Calculated properties

r²SCAN gives a Zn atom (neighbours O at 1.88, 1.99 and 2.05 Å; H at 1.66 Å; nearest metal In at 3.01 Å; 1.66 Å from the defect) at an O vacancy holding one H (charge +1; as H on metal; the missing O was bonded to 3 In and 1 Zn; nearest metals Zn at 1.8 Å, In at 2.1 Å, In at 2.4 Å, In at 2.5 Å and Ga at 3.6 Å) in glassy InGaZnO₄ (remark: such values missed their lab check; a learned potential made the glass) a ⁶⁷Zn C_Q of -20.6 MHz and an asymmetry parameter of the nuclear quadrupole interaction of 0.76.